DFT results

| compound | space group | system | theory | remark | energy relative to the P2/m order [meV/atom] |
|---|---|---|---|---|---|
| monoclinic ordered W₀.₇₅Mo₀.₂₅ | C2/m, No. 12 | R3̄m configuration | EAM (force field) | - | 0.377 |
| monoclinic Pt₃LiPd | Cm, No. 8 | - | DFT (LDA) | doubtful: it includes the strain energy of another functional's geometry | 96.78 |
| Sn2S3Se | Cm | P3m1 order | r²SCAN+rVV10 | doubtful: it includes the strain energy of another functional's geometry | 3.245 |
| monoclinic PbSnSSe | C2, No. 5 | - | DFT-PBEsol | - | -5.598 |
| orthorhombic Pb₂SnSe₃ | Cmcm, No. 63 | - | DFT-r2SCAN | doubtful: it includes the strain energy of another functional's geometry | 1.035 |
| monoclinic ordered Ge₀.₇₅Si₀.₂₅O₂ | Cc, No. 9 | - | SevenNet-l3i5 (machine-learned potential) | - | 0.070 |
| orthorhombic TaNbO₅ | Amm2, No. 38 | - | rSCAN | doubtful: it includes the strain energy of another functional's geometry | -0.579 |
| TaNbW2 | C2/m | C2/m order with 44% unlike pairs | PET-OMat-S (machine-learned potential) | - | 0.755 |
| monoclinic HfZr₂N₃ | C2/m, No. 12 | - | DFT (LDA) | doubtful: it includes the strain energy of another functional's geometry | -2.611 |
| monoclinic YSc₂N₃ | P2₁/m, No. 11 | - | DFT-HSE06 | doubtful: it includes the strain energy of another functional's geometry | -19.34 |
| monoclinic ZrPtS₄ | C2/m, No. 12 | - | DFT (LDA) | doubtful: it includes the strain energy of another functional's geometry | -12.67 |
| monoclinic HfTa₂C₃ | P2₁/m, No. 11 | - | LAK | doubtful: it includes the strain energy of another functional's geometry | -10.85 |
| monoclinic ordered Ta₁.₅Nb₀.₅C | Pm, No. 6 | - | SCAN | doubtful: it includes the strain energy of another functional's geometry | -1.084 |
| BiSbTe3 | P21/m | - | MACE-MPA-0 (machine-learned potential) | doubtful: it includes the strain energy of another functional's geometry | 1.045 |
| orthorhombic Sc₂AlInN₄ | Cmmm, No. 65 | - | PET-MAD-S 1.6 (machine-learned potential) | - | 7.217 |
| monoclinic ordered Sn₀.₂₅Si₀.₇₅O₂ | C2/m, No. 12 | Cm configuration | SevenNet-0+D3(BJ) (machine-learned potential) | - | 1.133 |